At the scalar-relativistic r²SCAN level, an isolated pair of neutral Ar and Ge atoms (lowest electronic state found, the interaction energy over the bare nuclei's repulsion) (remark: not checked against measurements) shows a Coulomb screening function at an internuclear distance of 0.2 Å of 0.259, a Coulomb screening function at an internuclear distance of 0.25 Å of 0.198, a Coulomb screening function at an internuclear distance of 0.3 Å of 0.154, a Coulomb screening function at an internuclear distance of 0.35 Å of 0.122, a Coulomb screening function at an internuclear distance of 0.4 Å of 0.0995 and a Coulomb screening function at an internuclear distance of 0.45 Å of 0.0825.
According to rev-vdW-DF2, single Pb atom on free-standing ML 1H-TaS$_{2}$ with one empty S column (transition-state structure for through-plane migration across the sheet) has an absolute out-of-plane displacement from the sheet mid-plane of 0.05 Å, a net Bader charge of Pb of 0.04 e, a Hirshfeld moment on Pb of 0.00 μB, a total spin magnetic moment of 0 μB, a minimum Pb–Ta distance of 2.76 Å and a sheet deformation energy of 2.72 eV.
According to optB86b-vdW on r²SCAN geometries, Cu on Si's site in WSi2 (I4/mmm) (remark: not checked against measurements; may not be converged with the cell's size) has a heat of solution of copper (references: bulk Cu and bulk Si) of 1.03 eV.
According to r²SCAN+rVV10, Rh/Rh(111), single adatom at a B-type step with alternating Rh and Ge edge atoms (remark: the adatom is metastable, as it's lower once it enters or rearranges the surface; the slab's magnetism may be an artefact; the added element's arrangement is assumed) has a total-energy difference, adatom at the base of the step minus adatom on the terrace of -0.881 eV.